Computed values

Crystal; Space group; Method; Energy of mixing ΔE_mix (reference states: V2Rh2In and Nb2Rh2In, both in space group I4/mmm) [meV atom⁻¹]
tetragonal InNbRh2V; I4mm, #107; DFT-r2SCAN; 14.66